Simulation summary

LAK on r²SCAN geometries predicts that an In atom (bonded to 5 O; 2.68 Å from the defect) at interstitial H (charge -1; as a hydroxyl; nearest metals Zn at 2.6 Å, In at 2.7 Å, Ga at 2.7 Å, Zn at 2.8 Å and Ga at 2.9 Å) in InGaZnO4 in a low-density amorphous state at 4.75 g/cm³ (remark: such values missed their lab check, which had only other elements; a learned potential made the glass; metals trap two of the electrons, and in HSE06 such forms are almost never as stable as charge +1; includes a lasting rearrangement of the glass) has a ¹¹⁵In quadrupole coupling C_Q (eQV_zz/h) of 124 MHz.